Calculated properties

1. InGaZnO4 in the amorphous phase, In atom (bonded to 5 O; to 6 O without the defect; 3.93 Å from the defect) at interstitial H (charge -1; as H on metal; nearest metals Ga at 1.6 Å, Zn at 1.8 Å, Ga at 2.9 Å, In at 3.0 Å and Ga at 3.2 Å): r2SCAN (remark: not checked against measurements; a learned potential made the glass; usually not the lowest form at this charge; without the cell's charged background, about 0.2 eV higher per unit of positive charge; with the core hole its sign may differ) initial-state In 1s core-level binding energy shift relative to the In average in the defect-free film -0.21 eV, initial-state In 1s core-level shift (CLS) from the same atom's binding energy in the pristine structure 0.00 eV